{"formula": "a shorted capacitor of tetragonal (P4mm) PbTiO3 (001) between Pt(001) electrodes", "case": "25 cation planes thick, ending in PbO, fcc Pt strained to fit the film, abrupt single-domain model", "xc": "RPBE on r2SCAN+rVV10 geometries", "remark": "the same calculation in HSE06 missed its lab check", "electron SBH at the interface on the tail side of the polarization vector [eV]": 1.09, "Schottky barrier for electrons Φ_Bn (P toward the contact) [eV]": 0.74, "E_F − E_V at the interface that the polarisation points away from [eV]": 0.68, "Φ_p (P pointing toward the interface) [eV]": 1.03}
{"formula": "gas-phase reaction e + C2HF3 → C2F3 + H⁺ + 2e", "case": "parent molecule: trifluoroethylene", "xc": "PBE0-D3(BJ)//ωB97X-D3(BJ)", "thermochemical onset at 0 K [eV]": 18.49}
{"formula": "Hf0.5Zr0.5O2:Al (Pca2₁, 6.25% cation-site substitution, 1.56% of O sites vacant for charge balance)", "case": "no applied stress, one SQS realization with cell contents Hf15Zr15Al2O63", "xc": "PBEsol", "tr(ε^S)/3 (static, relative)": 26.8, "static dielectric constant for E ∥ a (long axis), clamped cell": 21.6, "clamped static relative permittivity along b": 27.2, "static dielectric tensor component ε_33 at fixed strain, with 3 along the polar axis c": 31.7}
{"formula": "Si(111) with one H bonded to every outermost Si atom", "case": "etch step (*Si)Si(OH)3 + OH(g) → *Si• + Si(OH)4(g) (OH• breaking the last Si-Si back bond; once the site has reacted with 2 H2O), in-plane supercell area: 1.15 nm2", "xc": "rev-vdW-DF2//r2SCAN+rVV10", "remark": "not checked against measurements; its electronic state is in doubt", "reaction energy before product desorption, relative to the separated reactants [eV]": -3.97, "energy to desorb the gaseous product [eV]": 0.41}
{"formula": "gas-phase reaction Al(nPr)Cl2 → AlHCl2 + propene", "xc": "transition-state theory on CCSD(T)//PBE0-D3(BJ)", "remark": "not checked against measurements", "log10 of the high-pressure-limit rate constant in s⁻¹ at 200 °C": -3.3, "log10 of the high-pressure-limit rate constant in s⁻¹ at 300 °C": -0.5, "log10 of the high-pressure-limit rate constant in s⁻¹ at 400 °C": 1.5}
{"formula": "wurtzite AlN with Ca on 12.5% of the cation sites and Zr on 12.5% of the cation sites", "case": "stress-free, one quasi-random Al36Ca6Zr6N48 cell", "xc": "HSE06", "remark": "not checked against measurements", "unit-cell edge length a [Å]": 3.265, "c lattice parameter [Å]": 5.075}
{"formula": "clean TiSi2(001) with the C54 structure", "case": "bis(2,4-dimethylpentadienyl)ruthenium adsorbed, 1.57 nm² periodic slab model", "xc": "r2SCAN+rVV10", "remark": "crowded by its periodic images; includes a rearrangement of the surface; the adsorbed molecule has a nearly broken bond; the slab has a lower form", "dipole moment change per cell upon adsorption (positive end outward = positive) [e Å]": 0.61, "adsorption-induced work function change [eV]": -0.73, "ΔZPE for adsorption [eV]": -0.12, "entropy change upon adsorption within the harmonic approximation, T = 250 °C, p = 1 bar [J/(mol K)]": -203}
{"formula": "the aqueous conversion of [As(C6H4O2)(OH)4]⁻ (octahedral, singlet, ligand bound by 2 phenolic O) to [AsO2(C6H4O2)]⁻ (tetrahedral, singlet, ligand bound by 2 phenolic O)", "case": "balanced by liquid water; ligand, in any protonation state: catecholate", "xc": "ωB97M-V/SMD//B3LYP-D4 with no outer waters", "remark": "not checked against measurements", "standard Gibbs free energy change at 25 °C [kJ/mol]": 13.2}